Simulation summary

Calculations on Cd$_4$Zn$_2$S$_3$Se$_3$ (P3m1, trigonal) with PET-OMAD-S+D3(BJ) (machine-learned potential) yield a formation energy from the elements of -0.59 eV atom⁻¹.

With PBE, we obtain for HfSi$_5$N$_8$ (I$\bar{4}$, tetragonal) a formation energy from the elements of -0.97 eV atom⁻¹.

Calculations on BiSb$_3$Se$_2$Te$_4$ (Pm, monoclinic) with PBE (remark: doubtful: it includes the strain energy of another functional's geometry) yield a formation energy from the elements of -0.17 eV atom⁻¹.

Calculations on In2NP (P3m1) with rev-vdW-DF2 yield a formation energy from the elements of 0.07 eV atom⁻¹.

With LDA, we obtain for A15 V$_3$Ir a formation energy from the elements of -0.49 eV atom⁻¹.

With PET-OMAD-S+D3(BJ) (machine-learned potential), we obtain for Mg$_4$SeTe$_3$ (Pmm2, orthorhombic) a formation energy from the elements of -0.85 eV atom⁻¹.

With optB88-vdW, we obtain for In$_4$P$_3$As (Amm2, orthorhombic) a formation energy from the elements of -0.22 eV atom⁻¹.

With rev-vdW-DF2, we obtain for Li2GeWS6 (R3) (remark: doubtful: it includes the strain energy of another functional's geometry) a formation energy from the elements of -0.74 eV atom⁻¹.

Calculations on Y$_2$Sc$_3$N$_5$ (R$\bar{3}$m, rhombohedral) with r2SCAN (remark: doubtful: it includes the strain energy of another functional's geometry) yield a formation energy from the elements of -2.07 eV atom⁻¹.

With MACE-MPA-0 (machine-learned potential), we obtain for PbCaZr$_2$O$_6$ (P4/mmm, tetragonal) a formation energy from the elements of -2.88 eV atom⁻¹.

Calculations on Fe$_3$TlSe$_3$ (P6$_3$/m, hexagonal) (spins ferromagnetic) with LDA (remark: doubtful: it includes the strain energy of another functional's geometry) yield a formation energy from the elements of -0.24 eV atom⁻¹.

Calculations on FeNiBi2 (Cmmm) with MACE-MPA-0 (machine-learned potential) yield a formation energy from the elements of 0.28 eV atom⁻¹.

With SevenNet-0+D3(BJ) (machine-learned potential), we obtain for NaLaS$_2$ (R$\bar{3}$m, rhombohedral) a formation energy from the elements of -1.98 eV atom⁻¹.

With r2SCAN+rVV10, we obtain for SnGeS$_4$ (P$\bar{3}$m1, trigonal) (remark: doubtful: it includes the strain energy of another functional's geometry) a formation energy from the elements of -0.44 eV atom⁻¹.

With PBEsol, we obtain for an isolated sheet of NbWS$_4$ a formation energy from the elements of -1.01 eV atom⁻¹.

With r2SCAN+D3(BJ), we obtain for CuAsBr$_4$ (C2/m, monoclinic) (remark: doubtful: it includes the strain energy of another functional's geometry) a formation energy from the elements of -0.53 eV atom⁻¹.

Calculations on Al3V3As8 (R3) with PBE (remark: doubtful: it includes the strain energy of another functional's geometry) yield a formation energy from the elements of 0.02 eV atom⁻¹.

With r2SCAN+rVV10, we obtain for AgSbTe$_2$ (R$\bar{3}$m, rhombohedral) (remark: doubtful: it includes the strain energy of another functional's geometry) a formation energy from the elements of -0.10 eV atom⁻¹. In the lab, AgSbTe2 (Fm-3m) shows a formation enthalpy of -44.5 kJ/mol, or -0.115 eV/atom (298 K, EMF).

Calculations on Cu$_3$HgC (Pm$\bar{3}$m, cubic) with MACE-MPA-0 (machine-learned potential) yield a formation energy from the elements of 0.44 eV atom⁻¹.

With r2SCAN, we obtain for PtNiGeSi (Pm) (remark: doubtful: it includes the strain energy of another functional's geometry) a formation energy from the elements of -0.48 eV atom⁻¹.

With PET-OMat-S (machine-learned potential), we obtain for Zr2Ti2VN5 (R3m) a formation energy from the elements of -1.59 eV atom⁻¹.

Calculations on Sr2Hf2SiCl5 (Immm) with MACE-MPA-0 (machine-learned potential) yield a formation energy from the elements of -1.59 eV atom⁻¹.

With PBEsol, we obtain for anatase HfO$_2$ (I4$_1$/amd, tetragonal) a formation energy from the elements of -3.60 eV atom⁻¹. Measurements on HfO2 (phase not stated) find a formation enthalpy of -271 kcal/mol (298 K).

Calculations on TiIrSi$_4$ (Amm2, orthorhombic) with rSCAN (remark: doubtful: it includes the strain energy of another functional's geometry) yield a formation energy from the elements of -0.24 eV atom⁻¹.